DFT results

We ran B1WC on Rn (space group Im-3m) (at 1.5 GPa) and found that its theoretical energy gap is 5.72 eV. When monoclinic Sr2LuInTe4 (space group P2/m) (lattice fixed to that of Sr2LaInTe4) is calculated with B1WC, the theoretical energy gap is 0.91 eV.